First-principles data

r2SCAN+D3(BJ) predicts that TaNbGaB (Cm) has a V/N of 14.8 Å3/atom.
AM05 gives orthorhombic CuSb2 (Pnnm, No. 58) a near-Fermi-level density of states (DOS, window half-width ≈ 0.4 eV) of 0.465 states/eV per atom.